{"compound": "Ga3Al2Sb5", "space_group": "R3m", "system": "at 6 GPa", "method": "PBE", "ΔV/V0 [%]": -9.658}
{"compound": "ordered CaZr0.5Ti0.5O3", "space_group": "P4/mmm", "system": "at 3 GPa", "method": "PBE", "ΔV/V0 [%]": -1.775}